Simulation summary

| Compound | Symmetry | Case | Theory | Remark | Result |
|---|---|---|---|---|---|
| hexagonal silicon carbide | P6_3mc | primary knock-on carbon atom, one simulation of a 27.1 eV primary knock-on atom with 4 bonds to Si on one of the crystallographically distinct 4H sites, supercell of 192 atoms at 0 K, launched in the [-1 0.52 0.48 0.73] direction, 45° from head-on to a bonded atom, along a line missing the silicon atom 4.3 Å ahead by 0.9 Å | r²SCAN molecular dynamics | - | number of vacant C sites left 1; number of vacant Si sites left 0.00; number of atoms left out of place (interstitial, shifted or on another element's site) 2; number of atoms that took a like atom's site 0.00; final distance of the struck atom from its site 4.1 Å |
| chlorinated (-111)-oriented slab of monoclinic HfO2 with 9.2 × 10¹⁴ chlorine atoms per cm² | - | reaction Hf* + 4 Cl* + 3 Hacnac(g) → Hf vacancy + HfCl(acnac)3(g) + 3 HCl(g) (acnac = 4-iminopent-2-en-2-olate) at a top Hf atom (originally bonded to 4 O and 3 Cl), periodic surface cell, 1.31 nm² in area | rev-vdW-DF2//r²SCAN+rVV10 | r2SCAN+rVV10 missed its lab check on which materials etch; includes the strain of a crowded layer; may include a rearrangement of the surface | overall reaction energy per atom removed 0.57 eV |
| SiH2I2* → SiH2I* + I* on Cl-precovered, Si-terminated NiSi2(111) (7.8 Cl/nm²) | - | slab area 1.15 × 10⁻¹⁴ cm² per cell | r²SCAN+rVV10//rev-vdW-DF2 | the same calculation in rev-vdW-DF2 missed its lab check on clean surfaces' barriers; the barrier may be too high, as the path starts above the reactants' lowest state; the surface itself rearranges; the layer rearranges into a higher form than its reference, and a lower one may exist | activation barrier from the adsorbed reactant 3.06 eV; energy of the transition state relative to the gas-phase reactant 2.71 eV; energy of the transition state less that on the clean surface, both relative to the gas 2.94 eV |
| sodium adatom on silver (111) | - | - | transition-state theory on PBEsol with r²SCAN+rVV10's prefactor | the same calculation in r2SCAN+rVV10 missed its lab check on barriers; only a scale, as the barrier is under 3 kT | rate per path of hopping in the easiest direction (25 °C) 6.5e+11 s⁻¹; rate per path of hopping in the easiest direction (100 °C) 7.2e+11 s⁻¹; rate per path of hopping in the easiest direction (250 °C) 8.1e+11 s⁻¹; rate per path of hopping in the easiest direction (400 °C) 8.6e+11 s⁻¹ |